r²SCAN+rVV10 predicts that the reaction Zr-O + HCl → Zr-Cl + H-O of one molecule with one Zr-O bond in amorphous Zr₂Al₂O₇ network (typical site, 2.32 Å Zr–O bond between the attacked Zr (bonded to 8 O) and the leaving O (bonded to 2 Al and 2 Zr, at 95°, 97° and 107° to the bond), product side) (remark: a learned potential made the glass; other bonds change too; the molecule falls apart with no barrier; the attacked bond doesn't fully break) has a QTAIM charge of the attacked Zr center of 2.65 e, a QTAIM charge of the leaving O atom of -1.44 e, a Bader charge q of the Cl from the incoming molecule of -0.74 e and a Bader charge on the transferred H atom of 0.64 e.